First-principles data

Task: estimate the LAK result for a two-dimensional crystal of Bi2BrCl2I3 (remark: doubtful: it includes the strain energy of another functional's geometry).
Answer: energy of mixing from Bi2Br3I3 and Bi2Cl3I3 as such sheets -0.011 meV/atom